Computed values

At the PBEsol on HSE06 geometries level, B on Al's site next to Ca on Al's site in wurtzite AlN (P63mc) (charge 0, spin 1/2, about Cs symmetry, nucleus: Al with 4 N at 1.88 to 1.90 Å, 4.59 Å from the atom with the most spin, mean of 2 alike) shows a quadrupole coupling constant C<sub>Q</sub>(²⁷Al) of 0.99 MHz and a ∫(ρ↑ − ρ↓) dV over the atom's Voronoi cell of 0.005 electrons.